DFT results

C10H12CuN4O4 (space group P2_1/c, #14) was studied in r2SCAN+rVV10, where its elastic tensor component C11 equals 21.4 GPa, its elastic tensor component C12 equals 15.6 GPa, its elastic tensor component C13 equals 11.8 GPa, its elastic tensor component C22 equals 24.6 GPa, its elastic tensor component C23 equals 0.7 GPa and its elastic tensor component C33 equals 74.3 GPa. the Nd-Mg-Co compound Nd4Mg3Co2 (space group P2/m, #10) was studied in DFT (r2SCAN), where its elastic tensor component C46 equals -4.3 GPa. Within DFT (r2SCAN), ordered Ba0.2Ca0.8Pd (space group P4/mmm, #123) is found to have an elastic tensor component C11 of 83.3 GPa, an elastic tensor component C12 of 38.1 GPa, an elastic tensor component C13 of 43.3 GPa, an elastic tensor component C33 of 87.8 GPa, an elastic tensor component C44 of 20.3 GPa and an elastic tensor component C66 of 25.0 GPa. Within DFT (r2SCAN), SrCu2Al3 (space group P6/mmm) is found to have an elastic tensor component C11 of 151 GPa, an elastic tensor component C12 of 40.9 GPa, an elastic tensor component C13 of 46.9 GPa, an elastic tensor component C33 of 180 GPa and an elastic tensor component C44 of 70.1 GPa. Y5Ag4Zn (space group P4/mmm) was studied in DFT (r2SCAN), where its elastic tensor component C11 equals 106 GPa, its elastic tensor component C12 equals 52.8 GPa, its elastic tensor component C13 equals 54.3 GPa, its elastic tensor component C33 equals 103 GPa, its elastic tensor component C44 equals 36.6 GPa and its elastic tensor component C66 equals 37.5 GPa. Within DFT (r2SCAN), BaH2SiP4O14 (space group P-1) is found to have an elastic tensor component C24 of -16.2 GPa, an elastic tensor component C25 of 3.1 GPa, an elastic tensor component C26 of -7.9 GPa, an elastic tensor component C34 of -13.2 GPa, an elastic tensor component C35 of -1.2 GPa and an elastic tensor component C36 of 3.1 GPa. Mg4CuAg (space group I422) was studied in DFT (r2SCAN), where its elastic tensor component C11 equals 74.9 GPa, its elastic tensor component C12 equals 66.9 GPa, its elastic tensor component C13 equals 32.4 GPa, its elastic tensor component C33 equals 108 GPa, its elastic tensor component C44 equals 28.5 GPa and its elastic tensor component C66 equals 34.2 GPa. the Sr-Ag-Zn-Al compound Sr2Ag4Zn3Al (space group P-4m2, #115) was studied in DFT (r2SCAN), where its elastic tensor component C11 equals 80.7 GPa, its elastic tensor component C12 equals 38.2 GPa, its elastic tensor component C13 equals 59.6 GPa, its elastic tensor component C33 equals 66.6 GPa, its elastic tensor component C44 equals 22.1 GPa and its elastic tensor component C66 equals 11.6 GPa. strontium zinc ruthenium oxide (Sr2ZnRuO5) (space group Cmc2_1, #36) was studied in DFT (r2SCAN), where its elastic tensor component C11 equals 256 GPa, its elastic tensor component C12 equals 51.8 GPa, its elastic tensor component C13 equals 55.1 GPa, its elastic tensor component C22 equals 123 GPa, its elastic tensor component C23 equals 77.4 GPa and its elastic tensor component C33 equals 125 GPa. Within DFT (r2SCAN), ScHf2ZrN4 (space group P2/m) is found to have an elastic tensor component C44 of 196 GPa, an elastic tensor component C55 of 194 GPa, an elastic tensor component C66 of 175 GPa, an elastic tensor component C15 of -28.7 GPa, an elastic tensor component C25 of 29.3 GPa and an elastic tensor component C35 of -2.2 GPa. Within DFT (r2SCAN), BaGeO3 (space group P-1, #2) is found to have an elastic tensor component C11 of 113 GPa, an elastic tensor component C12 of 37.2 GPa, an elastic tensor component C13 of 49.1 GPa, an elastic tensor component C22 of 114 GPa, an elastic tensor component C23 of 43.4 GPa and an elastic tensor component C33 of 84.6 GPa. Within DFT (r2SCAN), Ti2Fe2Pt2GaAl (space group P-4m2, #115) is found to have an elastic tensor component C11 of 298 GPa, an elastic tensor component C12 of 84.7 GPa, an elastic tensor component C13 of 144 GPa, an elastic tensor component C33 of 245 GPa, an elastic tensor component C44 of 105 GPa and an elastic tensor component C66 of 46.6 GPa. Zn2P4O12·8H2O (space group P-1, #2) was studied in DFT (r2SCAN), where its elastic tensor component C45 equals -2.1 GPa, its elastic tensor component C46 equals 0.8 GPa and its elastic tensor component C56 equals 1.2 GPa. C22H28N6O8Zn (space group P-1, #2) was studied in r2SCAN+rVV10, where its elastic tensor component C11 equals 27.4 GPa, its elastic tensor component C12 equals 14.1 GPa, its elastic tensor component C13 equals 31.6 GPa, its elastic tensor component C22 equals 30.1 GPa, its elastic tensor component C23 equals 13.6 GPa and its elastic tensor component C33 equals 92.4 GPa. Within DFT (r2SCAN), the Mg-Ag-Zn compound Mg2Ag2Zn3 (space group C2/m, #12) is found to have an elastic tensor component C11 of 76.3 GPa, an elastic tensor component C12 of 43.3 GPa, an elastic tensor component C13 of 62.3 GPa, an elastic tensor component C22 of 127 GPa, an elastic tensor component C23 of 63.3 GPa and an elastic tensor component C33 of 124 GPa. Within r2SCAN+U, MgCrP2O7 (space group P-1, #2) is found to have an elastic tensor component C11 of 213 GPa, an elastic tensor component C12 of 43.6 GPa, an elastic tensor component C13 of 31.7 GPa, an elastic tensor component C22 of 245 GPa, an elastic tensor component C23 of 18.1 GPa and an elastic tensor component C33 of 90.9 GPa. the La-Ni-Ir compound La2NiIr2 (space group Immm, #71) was studied in DFT (r2SCAN), where its elastic tensor component C44 equals 9.1 GPa, its elastic tensor component C55 equals 11.5 GPa and its elastic tensor component C66 equals 34.5 GPa. B33 HfNi (space group Cmcm, #63) was studied in DFT (r2SCAN), where its elastic tensor component C44 equals 96.0 GPa, its elastic tensor component C55 equals 88.0 GPa and its elastic tensor component C66 equals 2.8 GPa. Within DFT (r2SCAN), yttrium aluminum oxide (Y9Al3O2) (space group P-3m1, #164) is found to have an elastic tensor component C11 of 134 GPa, an elastic tensor component C12 of 44.9 GPa, an elastic tensor component C13 of 38.7 GPa, an elastic tensor component C33 of 141 GPa, an elastic tensor component C44 of 39.0 GPa and an elastic tensor component C14 of -7.2 GPa. Within DFT (r2SCAN), the Ni-Au-Sn compound NiAuSn4 (space group P4/mmm, #123) is found to have an elastic tensor component C11 of 108 GPa, an elastic tensor component C12 of 73.7 GPa, an elastic tensor component C13 of 61.9 GPa, an elastic tensor component C33 of 121 GPa, an elastic tensor component C44 of 6.8 GPa and an elastic tensor component C66 of 29.5 GPa. scandium zirconium nitride (Sc5ZrN6) (space group C2/m, #12) was studied in DFT (r2SCAN), where its elastic tensor component C46 equals -5.3 GPa. Within DFT (r2SCAN), lanthanum palladium gallium silicide (LaPdGa2Si) (space group Imm2, #44) is found to have an elastic tensor component C11 of 157 GPa, an elastic tensor component C12 of 61.4 GPa, an elastic tensor component C13 of 81.7 GPa, an elastic tensor component C22 of 165 GPa, an elastic tensor component C23 of 69.1 GPa and an elastic tensor component C33 of 173 GPa. Within DFT (r2SCAN), the Gd-Ru compound Gd5Ru2 (space group C2/c, #15) is found to have an elastic tensor component C44 of 31.7 GPa, an elastic tensor component C55 of 26.6 GPa, an elastic tensor component C66 of 16.8 GPa, an elastic tensor component C15 of 0.7 GPa, an elastic tensor component C25 of -5.3 GPa and an elastic tensor component C35 of -3.4 GPa. Within r2SCAN+rVV10, C14H18F2N6O6 (space group P-1, #2) is found to have an elastic tensor component C11 of 35.2 GPa, an elastic tensor component C12 of 20.6 GPa, an elastic tensor component C13 of 18.9 GPa, an elastic tensor component C22 of 21.5 GPa, an elastic tensor component C23 of 15.1 GPa and an elastic tensor component C33 of 38.9 GPa. Magnéli phase V4O7 was studied in r2SCAN+U, where its elastic tensor component C24 equals -10.5 GPa, its elastic tensor component C25 equals -14.2 GPa, its elastic tensor component C26 equals -4.3 GPa, its elastic tensor component C34 equals 12.7 GPa, its elastic tensor component C35 equals 10.7 GPa and its elastic tensor component C36 equals 5.3 GPa. Fe2Ti3V(PO4)6 (space group P1, #1) was studied in r2SCAN+U, where its elastic tensor component C11 equals 207 GPa, its elastic tensor component C12 equals 110 GPa, its elastic tensor component C13 equals 102 GPa, its elastic tensor component C22 equals 202 GPa, its elastic tensor component C23 equals 112 GPa and its elastic tensor component C33 equals 222 GPa. Within DFT (r2SCAN), the Y-Pd-Al compound Y3Pd3Al8 (space group C2/m, #12) is found to have an elastic tensor component C44 of 70.4 GPa, an elastic tensor component C55 of 38.0 GPa, an elastic tensor component C66 of 57.8 GPa, an elastic tensor component C15 of -8.5 GPa, an elastic tensor component C25 of -20.7 GPa and an elastic tensor component C35 of 19.7 GPa. the Dy-Rh-Ga compound Dy3Rh3Ga8 (space group Immm, #71) was studied in DFT (r2SCAN), where its elastic tensor component C11 equals 186 GPa, its elastic tensor component C12 equals 75.4 GPa, its elastic tensor component C13 equals 67.8 GPa, its elastic tensor component C22 equals 155 GPa, its elastic tensor component C23 equals 78.7 GPa and its elastic tensor component C33 equals 175 GPa. the Ca-Rh-In-Sn compound Ca2Rh2InSn3 (space group Cm, #8) was studied in DFT (r2SCAN), where its elastic tensor component C44 equals 65.9 GPa, its elastic tensor component C55 equals 42.4 GPa, its elastic tensor component C66 equals 32.7 GPa, its elastic tensor component C15 equals 0.7 GPa, its elastic tensor component C25 equals 1.3 GPa and its elastic tensor component C35 equals 0.1 GPa. strontium bismuth copper selenide (SrBiCuSe3) (space group P2_1/m, #11) was studied in r2SCAN+rVV10, where its elastic tensor component C44 equals 19.0 GPa, its elastic tensor component C55 equals 20.9 GPa, its elastic tensor component C66 equals 41.9 GPa, its elastic tensor component C15 equals -2.7 GPa, its elastic tensor component C25 equals -1.9 GPa and its elastic tensor component C35 equals -0.2 GPa. Within DFT (r2SCAN), nickel vanadium germanide (Ni2VGe) (space group P2_1/m, #11) is found to have an elastic tensor component C11 of 304 GPa, an elastic tensor component C12 of 137 GPa, an elastic tensor component C13 of 102 GPa, an elastic tensor component C22 of 263 GPa, an elastic tensor component C23 of 156 GPa and an elastic tensor component C33 of 163 GPa. the Cr-Al compound Cr4Al3 (space group I4/mmm, #139) was studied in DFT (r2SCAN), where its elastic tensor component C11 equals 226 GPa, its elastic tensor component C12 equals 53.8 GPa, its elastic tensor component C13 equals 61.8 GPa, its elastic tensor component C33 equals 170 GPa, its elastic tensor component C44 equals 138 GPa and its elastic tensor component C66 equals 132 GPa.